DFT results

Sr2AlSn (P21/m)
functional: r2SCAN
plasma frequency: 2.12 eV
rms Fermi velocity: 3.48 ×10⁵ m/s
resistivity times mean free path: 40.9 ×10⁻¹⁶ Ω m²
lowest plasma frequency: 1.27 eV
highest plasma frequency: 2.70 eV
resistivity times mean free path along best axis: 27.1 ×10⁻¹⁶ Ω m²

face-centered cubic Sm
functional: r2SCAN
plasma frequency: 5.01 eV
rms Fermi velocity: 5.15 ×10⁵ m/s
resistivity times mean free path: 10.2 ×10⁻¹⁶ Ω m²